First-principles data

[r2SCAN meta-GGA] underdense amorphous InGaZnO₄ of density 5.24 g/cm³, 12 O atoms (those within 4 Å of the defect) at an O vacancy holding one H (charge +1; as H on metal; the missing O was bonded to 1 In, 1 Ga and 1 Zn; nearest metals Ga at 1.5 Å, Zn at 2.4 Å, In at 3.3 Å, Zn at 3.4 Å and Zn at 3.4 Å) (remark: not checked against measurements; a learned potential made the glass; without the cell's charged background, about 0.2 eV higher per unit of positive charge): mean initial-state O 1s core-level shift (CLS) in binding energy vs. the same atoms without the defect = 0.08 eV